DD-PBE0 on HSE06 geometries gives a pair made of Ta replacing Hf and an O monovacancy (TaHf–VO) in ordered Hf$_{0.5}$Zr$_{0.5}$O$_{2}$ in Pc (polar orthorhombic phase, Hf and Zr in alternate (001) planes, charge -2, spin 1/2, on the O site with 1 Hf and 2 Zr at a mean 2.11 Å, about C1 symmetry, nucleus: Zr with 6 O at 2.03 to 2.31 Å, 3.06 Å from the atom with the most spin) (remark: hardly checked against measurements for such a metal; the isotropic part is numerically unsure by about 3 MHz; the isotropic part lacks core polarization) an isotropic ⁹¹Zr HFCC of -20.9 MHz.